First-principles data

At the DFT-PBEsol level, Mn on Au's site at the 1/2⟨110⟩ 60° dislocation in Au (Fm-3m) (Burgers vector 1/2⟨110⟩, line along ⟨110⟩, glide plane (111), one defect per 8.7 Å of line) shows a d_NN(Mn) in the bulk of 2.85 Å, a Lowdin charge of Mn, bulk of 0.52 e and a local magnetic moment of Mn in the bulk host (Hirshfeld partitioning) of 3.98 μ_B.